Computed values

formula & symmetry & system & functional & remark & result \\
\hline
Mo(110) (clean surface) & - & surface Mo atom (bonded to 10 Mo, and to 2 C and Co of the adsorbate; 0.1 Å below the adsorbate-free surface's top heavy atom) beside intact adsorbed CoCp(CO)2, surface concentration Γ = 0.89 nm⁻² & r2SCAN on r2SCAN+rVV10 geometries & - & ground-state QTAIM charge of Mo 0.37 e; Bader charge on core-ionised Mo, counting the hole's positive charge -0.11 e \\
α-cristobalite SiO2(101) with 4.9 single silanols per nm² & - & Mo atom (in Cl3H2MoO2; bonded to 2 O and 3 Cl, and to O of the surface) of the adsorbed product of the step O-MoOCl3* + H2O → O-MoCl3(OH)2* (earlier: MoOCl4 binds at O-H and loses Cl as HCl), coverage 0.61 per nm² & r2SCAN on r2SCAN+rVV10 geometries & the product may have lower forms; less sure, as electrons probably drifted into a level that the hole pulls down & Bader charge on core-ionised Mo, counting the hole's positive charge 2.23 e; increase in the adsorbate's Bader electron population with the core hole (an overestimate of the charge transfer) 0.43 \\
tungsten disilicide (WSi2) & I4/mmm & molybdenum on the tungsten sublattice at the (110) stacking fault, fault vector 1/4[1-11] & r²SCAN & - & QTAIM charge of Mo in the site adjacent to the fault plane 0.15 e; d_min(Mo–X) at the site nearest the fault plane, X = any neighboring atom 2.587 angstrom; Bader charge of Mo far from the fault 0.18 e; shortest interatomic distance to Mo at a site far from the fault 2.607 angstrom; relaxation volume far from the fault -0.2 Å^3 \\
interstitial Mo in amorphous Si4O5N2 & - & 0 charge state, average over supercells & r²SCAN & a learned potential made the glass & Bader charge of Mo in the initial state of the migration 0.89 e; net magnetic moment (spin) before the hop 4 μB; closest-atom distance from Mo at the starting site for migration 2.09 angstrom; lattice strain energy of the amorphous network before the migration jump 3.29 eV \\
hydroxylated anatase TiO2(001), with 4.7 terminal OH per nm² & - & Mo atom (in ClMoO2; bonded to 2 O and Cl, and to 2 O of the surface) of the adsorbed product of the step O-H* + MoO2Cl2 → O-MoO2Cl* + HCl, coverage 0.78 per nm² & r2SCAN on r2SCAN+rVV10 geometries & the real surface's full reconstruction is left out; the product may have lower forms & ground-state QTAIM charge of Mo 2.62 e \\
Co(0001) (clean surface) & - & Mo atom (in Cl2MoO; bonded to O and 2 Cl, and to 2 Co of the surface) of reacted MoOCl4 (split into Cl2MoO (on Co) and 2 × Cl (on Co)), surface concentration Γ = 1.19 nm⁻² & r2SCAN on r2SCAN+rVV10 geometries & other products may be lower & ground-state QTAIM charge of Mo 1.49 e; Bader charge on core-ionised Mo, counting the hole's positive charge 1.07 e; Mo atomic spin moment (ground state) -0.46 μB; spin magnetic moment localised on the molybdenum site with the core-level vacancy present -0.72 μB; increase in the adsorbate's Bader electron population with the core hole (an overestimate of the charge transfer) 1.23 \\
amorphous Al2O3 sandwiched between Mo(110) electrodes with 6.2 additional O atoms/nm² & - & Mo atom (bonded to 1 O at 2.08 Å and 8 Mo at 2.56 to 3.20 Å; in the electrode's outer plane) in a stack & r²SCAN & one small model of the interface; the stack has a lower, rebuilt form & ground-state QTAIM charge of Mo 0.19 e \\
an extra Mo atom in borosilicate glass with four B to 15 Si & - & charge +1, mean over cells & r²SCAN & the glass is a bond-switching model & Bader charge of Mo in the initial state of the migration 0.88 e; net magnetic moment (spin) before the hop 5 μB; closest-atom distance from Mo at the starting site for migration 2.22 angstrom; lattice strain energy of the amorphous network before the migration jump 0.46 eV \\
interstitial Mo in amorphous WSi2 & - & inserted into the largest voids, then relaxed, average over sites & r²SCAN & a learned potential made the glass & Bader charge of Mo at the transition state of the easiest hop 0.22 e; Bader volume of Mo at the saddle point of the lowest-barrier hop 15.2 Å^3; Mo magnetic moment at the saddle point of the easiest hop 0.0 μB; d_min(Mo–X), X = any atom, at the lowest-energy-barrier saddle point 2.37 angstrom \\
cobalt disilicide (CoSi2) & Fm-3m & point defect Mo_Co & r²SCAN & - & Bader charge on Mo -0.13 e; local magnetic moment on Mo 0.0 μB; Ω_rel 10.3 Å^3; shortest Mo-Si interatomic distance 2.36 angstrom \\
TaC & Fm-3m & Mo migration by the interstitial mechanism & r²SCAN & - & net atomic charge of Mo from Bader analysis, lowest-energy state 0.64 e; magnetic moment of the molybdenum atom in the minimum-energy configuration 0.0 μB; relaxation volume in the lowest-energy state 26.6 Å^3; nearest molybdenum-carbon separation in the lowest-energy state 1.99 angstrom; nearest molybdenum-tantalum separation in the lowest-energy state 2.23 angstrom \\
clean NiSi(010) surface (indexed in Pnma with b as the shortest axis) & - & Mo atom (bonded to 6 F) of intact adsorbed MoF6, surface concentration Γ = 0.89 nm⁻² & r2SCAN on r2SCAN+rVV10 geometries & the thin slab distorts; the surface is metastable, as it has a lower form; partly dissociated, with a bond stretched by over 18%; at best metastable, as a reacted form is lower & ground-state QTAIM charge of Mo 2.48 e; Bader charge on core-ionised Mo, counting the hole's positive charge 2.25 e; Mo atomic spin moment (ground state) 1.62 μB; spin magnetic moment localised on the molybdenum site with the core-level vacancy present 2.35 μB; increase in the adsorbate's Bader electron population with the core hole (an overestimate of the charge transfer) 1.06 \\